Calculated properties

compound	space group	case	method	remark	average electron effective mass [m₀]
ScTaO4	P-4m2	on the lattice of VTaO4	PW91	doubtful	0.65